## anatase TiO2 supercell of 16 formula units with 1 Y and 1 Sb substituting for Ti, lowest-energy configuration found, zero stress, space group C2, axes of the ideal anatase cell with a ≤ b
PBEsol on r2SCAN+rVV10 geometries results
remark: this method missed its lab check
aa component of the electronic dielectric tensor: 6.31
high-frequency dielectric constant along b: 6.31
high-frequency relative permittivity parallel to the c axis: 5.80